Task: estimate the PBEsol at r2SCAN's lattice result for a defect pair of silicon at the hafnium position and a vacant oxygen site in monoclinic hafnium dioxide (defect charge 0, O site with CN = 3, C1 point symmetry).
Answer: average Si–O bond length over 2 bonds to the defect Si 1.734 Å